HfS2 (P-3m1) with Ta on 11.1% of the Hf sites (1.7×10²¹ cm⁻³) (bulk layered crystal, periodic array of neutral dopants, at the undoped r2SCAN+rVV10 lattice, no spin-orbit coupling) was studied in LAK on r2SCAN+rVV10 geometries (remark: not checked against measurements), where its share of the conduction band edge on Ta equals 31 % and its spin splitting of the conduction band edge (minority minus majority) equals 0.266 eV.